DFT results

Task: estimate the DD-r2SCANH result for calcium barium telluride (Ca₂BaTe₃) [P-3m1, #164].
Answer: computed direct band gap 3.413 eV

Q: What does r2SCAN give for Zn₂Ge₃O₈ [C2/m, #12] (remark: doubtful)?
A: The directionally averaged hole effective mass (harmonic mean) is 1.598 mₑ.

Task: estimate the PBEsol result for the Y-Cu-Zn compound YCu₄Zn₂ [I4/mmm, #139] (under biaxial strain of +2.25% in the (001) plane, other dimensions fixed).
Answer: minimum optical phonon frequency ω_min at the Γ point (imaginary modes negative) 91.65 cm^-1

Task: estimate the PET-OMat-S (machine-learned potential) result for the Mo-Ni-In compound MoNi₆In [P4/mmm, #123].
Answer: E_form -0.08 eV/atom

Task: estimate the HSE06 result for ordered AlAs₀.₅Sb₀.₅ [Pmm2, #25] (using the Ga₂AsSb cell parameters).
Answer: computed band gap Eg 1.21 eV

Task: estimate the PBEsol result for Ti₂Si₂O₇ [C2/m, #12].
Answer: average volume per atom 10.9 Å³ per atom

Q: What does PBEsol give for GaAl₃N₃As [Cm, #8]?
A: The density of electronic states g(E) within roughly 0.4 eV on either side of the Fermi level is 0.051 states/eV per atom and the mixing enthalpy with respect to Cm Ga₄N₃As and Cm Al₄N₃As is -33.88 meV per atom.

Task: estimate the HSE06 result for Ga₂ZnS₂Te₂ [C2, #5].
Answer: average volume per atom 26.2 Å³ per atom

Q: What does PBEsol+DMFT give for CdRh2Al [Fm-3m]?
A: The long-time d-shell moment in the paramagnet (maximum over sites) is 0.041 μB, the largest instantaneous d-shell moment m_inst is 1.108 μB and the quasi-particle mass in units of the bare band mass is 1.136.

Task: estimate the TPSS result for hafnium zirconium oxide (Hf₂Zr₂O) [P-3m1, #164].
Answer: average volume per atom 18.5 Å³ per atom

Q: What does PBEsol give for wurtzite CdO [P63mc] (started as wurtzite)?
A: The computed band gap Eg is 0.00 eV.
Measurements on CdO (Fm-3m) find an optical gap of 2.5 eV (direct).

Task: estimate the r2SCAN result for Ga₄NAs₃ [Cm, #8].
Answer: E_form -0.32 eV/atom

Q: What does WC give for the Ta-Mo compound TaMo₅ [C2/m, #12]?
A: The density of electronic states g(E) within roughly 0.2 eV on either side of the Fermi level is 0.511 states/eV per atom.

Task: estimate the PBEsol result for niobium vanadium carbide (NbV₂C₂) [R-3m, #166].
Answer: elastic stiffness c33 434.1 GPa, elastic stiffness c44 102.4 GPa, polycrystalline Poisson's ratio ν (Hill average) 0.265, polycrystalline longitudinal sound velocity 8.037 km s⁻¹, shear sound speed (polycrystalline) 4.542 km s⁻¹ and θD from elastic constants 678.2 K

Task: estimate the PBEsol result for the Ti-Ru compound Ti₃Ru [Immm, #71].
Answer: average volume per atom 15.2 Å³ per atom

Task: estimate the HSE06 result for the Pt-Ru compound PtRu [R-3m, #166] (using the PtCu cell parameters).
Answer: density of electronic states g(E) within roughly 0.2 eV on either side of the Fermi level 0.886 states/eV per atom and average electron speed at the Fermi level 6.350 10⁵ m/s

Task: estimate the BLYP result for Pb4Bi2O [I4/mmm].
Answer: minimum optical phonon frequency ω_min at the Γ point (imaginary modes negative) -120.4 cm^-1

Task: estimate the PBEsol result for antiperovskite Mg₃NBi.
Answer: E_form -0.60 eV/atom

Q: What does r2SCAN+D3(BJ) give for lead(IV) sulfide [P6₃mc, #186]?
A: The average volume per atom is 24.2 Å³ per atom.

Q: What does EAM (force field) give for the Pd-Au compound Pd₄Au [Immm, #71] (+1.5% equibiaxial strain in (010))?
A: The minimum optical phonon frequency ω_min at the Γ point (imaginary modes negative) is 61.88 cm^-1.

Q: What does r2SCAN-L give for GeSn2C3 [P3m1]?
A: The average electron effective mass is 0.12 mₑ.

Task: estimate the r2SCAN result for tellurium trioxide [R-3c, #167] (ε_[0001] = -1.5%, uniaxial).
Answer: E_strained − E_unstrained 1.792 meV per atom and σ (uniaxial, tension positive) -3.219 GPa

Task: estimate the LDA result for B2 CoGa [Pm-3m].
Answer: density of electronic states g(E) within roughly 0.2 eV on either side of the Fermi level 0.687 states/eV per atom and average electron speed at the Fermi level 2.739 10⁵ m/s

Q: What does PET-OMat-S (machine-learned potential) give for MgCd4Te5 [I-4m2] (-1% biaxial strain in the (001) plane)?
A: The minimum optical phonon frequency ω_min at the Γ point (imaginary modes negative) is 28.05 cm^-1.

Task: estimate the PET-OMAD-S (machine-learned potential) result for ordered InAs₀.₄Sb₀.₆ [R3m, #160] (+0.75% equibiaxial strain in (11-20)).
Answer: minimum optical phonon frequency ω_min at the Γ point (imaginary modes negative) 26.70 cm^-1

Task: estimate the r2SCAN result for the Sr-Ag compound SrAg₅ [P6/mmm, #191] (-3% equibiaxial strain in (11-20)).
Answer: strain along the (11-20) plane normal 3.877 %

Q: What does MACE-MPA-0 (machine-learned potential) give for niobium palladium silicide (NbPdSi) [P-62m, #189]?
A: The average volume per atom is 15.0 Å³ per atom.

Q: What does rev-vdW-DF2 give for the Sc-Ru-Al-Sn compound Sc₃RuAl₃Sn₂ [P-62m, #189]?
A: The density of electronic states g(E) within roughly 0.2 eV on either side of the Fermi level is 0.341 states/eV per atom.

Q: What does PBEsol give for the V-Pd-Zn compound VPd₂Zn [P4/mmm, #123] (using the VNi₂Zn cell parameters)?
A: The computed band gap Eg is 0.00 eV.

Task: estimate the HSE06 result for SnAgAuBaGe [C2, #5].
Answer: average volume per atom 24.8 Å³ per atom

Q: What does r2SCAN-L give for the Mg-Au-Cu compound Mg₂AuCu [Fm-3m, #225]?
A: The density of electronic states g(E) within roughly 0.2 eV on either side of the Fermi level is 0.284 states/eV per atom and the average electron speed at the Fermi level is 11.94 10⁵ m/s.

Q: What does optB88-vdW give for the Ti-Nb-Ir compound Ti₃Nb₃Ir₂ [Pmm2, #25] (remark: doubtful: it includes the strain energy of another functional's geometry)?
A: The E_form is -0.55 eV/atom.